Simulation summary

When MgInSnSb (P4mm) is calculated with BLYP, the volume per atom is 29.8 Å³/atom.
When Co2AuSn (P4/mmm) ((100) plane strained biaxially by +2%, remaining dimensions unchanged) is calculated with DFT (LDA), the DOS within ~0.2 eV of EF is 0.963 states/eV per atom, the Fermi-surface average of vF is 1.813 10⁵ m/s, the spin polarization near the Fermi level is -64.69 %, the max. atomic spin moment ms is 0.617 μB, the strain energy is 14.32 meV per atom and the direction-averaged in-plane stress σip (positive for tension) is 8.130 GPa.
When C7H8As2O2 (Cc) is calculated with HSE06+D3, the average electron effective mass is 0.73 m₀.
When CrCoCuCd (P4/nmm) is calculated with DFT-r2SCAN, the magnetic moment per atom is 0.96 μ_B/atom.
When HfPtSe4 (C2/m) is calculated with GAM, the DOS within ~0.2 eV of EF is 0.081 states/eV per atom.
We ran DFT-r2SCAN on TiWAl6 (C2/m) and found that its volume per atom is 15.1 Å³/atom.
We ran DFT-PBEsol on ordered In0.8Al0.2P0.6Sb0.4 (Imm2) and found that its GH is 27.50 GPa, its VRH Young's modulus is 71.21 GPa, its polycrystalline Poisson's ratio ν (Hill average) is 0.295, its Vickers hardness (empirical model) is 4.152 GPa, its polycrystalline longitudinal elastic wave velocity vl is 4.378 km/s and its polycrystalline transverse sound velocity is 2.361 km/s.
When GdAgS2 (I41md) is calculated with DFT-r2SCAN, the magnetic moment per atom is 1.75 μ_B/atom.